First-principles data

| Crystal | Method | Distance to the nearest Al atom (at the easiest hop's saddle) [Å] | Height above the clean surface's outermost atom (at the easiest hop's saddle) [Å] | Magnitude of its Hirshfeld spin moment (at the easiest hop's saddle) [μB] |
|---|---|---|---|---|
| Sb/Al(111) (single adatom) | r2SCAN+rVV10 | 2.64 | 2.06 | 0.00 |